Simulation summary

Q: What does HSE06 on r2SCAN geometries give for an O atom (neighbours Ga at 1.79 Å (which has 4 O), Zn at 1.91 Å (4 O), Zn at 1.92 Å (4 O); 2.41 Å from the defect) at interstitial H (charge 0; as H on metal; nearest metals Zn at 1.8 Å, Zn at 2.0 Å, In at 2.3 Å, Ga at 2.7 Å and Ga at 3.1 Å) in a-InGaZnO4 cooled at a rate of 270 × 10¹² K/s (remark: a learned potential made the glass; this form is never the stable one in HSE06)?
A: The Ns↑ − Ns↓ in the atom's PAW sphere is 0.004 electrons and the atomic p spin population (PAW sphere) is 0.071 electrons.